| Compound | System | Theory | Remark | Average formation energy per adsorbed species at 0.5 per square nanometre, referred to solid iridium and the gases CH$_{4}$ and H$_{2}$ [eV] | Average formation energy per adsorbed species at 1.1 per square nanometre, referred to solid iridium and the gases CH$_{4}$ and H$_{2}$ [eV] | Average formation energy per adsorbed species at 1.6 per square nanometre, referred to solid iridium and the gases CH$_{4}$ and H$_{2}$ [eV] | Average formation energy per adsorbed species at 2.1 per square nanometre, referred to solid iridium and the gases CH$_{4}$ and H$_{2}$ [eV] | Average formation energy per adsorbed species at 2.7 per square nanometre, referred to solid iridium and the gases CH$_{4}$ and H$_{2}$ [eV] | Average formation energy per adsorbed species at 3.2 per square nanometre, referred to solid iridium and the gases CH$_{4}$ and H$_{2}$ [eV] |
|---|---|---|---|---|---|---|---|---|---|
| adlayer of IrCp on Ir(100) | supercell area of 1.86 nm² | r2SCAN+rVV10//rev-vdW-DF2 | not checked against measurements | 4.27 | 4.34 | 4.40 | 4.43 | 4.49 | 4.74 |